DFT results

Crystal & Space group & Functional & Bulk modulus [GPa] \\
\hline
Sr3CdGe4Si & No. 8 & PET-MAD-S 1.6 (machine-learned potential) & 47 \\
SrHfTaNbO8 & Cm & SevenNet-0+D3(BJ) (machine-learned potential) & 72 \\
TiWSi4 & No. 22 & PET-OMat-S (machine-learned potential) & 179 \\
CsSnI2Cl & No. 123 & PBEsol & 20 \\
Ca2SiCO6 & No. 155 & MACE-MPA-0 (machine-learned potential) & 65 \\
Ga4SbAs3 & P-43m & PET-OMat-S (machine-learned potential) & 54 \\
Mg3CdPb2O8 & No. 166 & MACE-MPA-0 (machine-learned potential) & 119 \\
MgCdZn2O4 & Pm & LDA & 135 \\
zinc indium selenide & No. 82 & PBE & 29 \\
WAlBi & I4mm & PBE & 121 \\
ordered Sc0.8Al0.2N & No. 87 & PET-OMAD-S (machine-learned potential) & 209 \\
Ga4AlAs3PSb & No. 8 & SevenNet-l3i5 (machine-learned potential) & 61 \\